Crystal & Space group & System & Method & Remark & Work function [eV] \\
\hline
Fe7Pt6 & R-3m & (10-11) surface, 12.2 Å film & DFT-PBEsol & - & 5.0 \\
Sr2Ca2Bi2S & I4/mmm & (100) slab, film thickness 7.8 Å & BEEF-vdW & - & 3.4 \\
CaRh2GaSi & P4/nmm & (100) slab, film thickness 8.2 Å & DFT-PBEsol & - & 4.0 \\
Ba3Au & R-3m & (11-20) surface, 11.5 Å film & DFT (r2SCAN) & - & 2.4 \\
PdCu5 & Cmmm & (100) surface, 3.7 Å film & optB88-vdW & - & 4.9 \\
Ti5Mo & P-1 & (110) surface, 5.3 Å film & DFT (r2SCAN) & - & 3.8 \\
Ti2Sn3SSe9 & Cm & two-dimensional crystal, 1L & HSE06+D3(BJ) & doubtful & 6.1 \\
WReSe4 & Pmmn & two-dimensional crystal, 3-layer & optB86b-vdW & - & 4.3 \\